Simulation summary

* interstitial copper near the interface between amorphous HfO2 and the underlying amorphous In3GaZn2O8, 0.5 Å from interface 2 in the amorphous In3GaZn2O8 layer, with 4 O and 1 Zn nearest neighbors at charge +3 versus 2 O and 1 Zn at charge +1: HSE06 (remark: one site in one model; the glass itself may hold the carrier; includes a wider rearrangement of the stack; not converged with the cell's size) vertical level above valence band of amorphous In3GaZn2O8 (charge +3 to +2) 1.63 eV, relaxation energy after the vertical transition (charge +3 to +2) 1.12 eV, mass-weighted displacement ΔQ between the charge states (+3/+2) 2.9 amu^½ Å